DFT results

CHGNet 0.3.0 (machine-learned potential) run on SrAlO3 (Pm-3m), sheared by +1.5% between the [110] and [001] axes finished: strain energy = 0.422 meV per atom, shear stress σs = 0.784 GPa